Simulation summary

GGA-PBEsol run on InAlMn [Imma, orthorhombic] (remark: not the ground state) finished: bulk modulus B = 84 GPa